Calculated properties

* Ge on Zr's site in amorphous Zr41Si11N48, mean over sites: RPBE on r²SCAN geometries (remark: not checked against measurements; a learned potential made the glass; other atoms move most in some hops; some hops differ from the host atom's; sites were chosen for an easy hop of the host's atom) vacancy-hop activation energy relative to Zr self-diffusion (migration barrier difference minus binding energy) -1.25 eV